DFT results

Crystal	Symmetry	Case	Functional	CBM depth below vacuum [eV]
SnPt3S8	P2/m	sheet, 1 layer	HLE17	6.08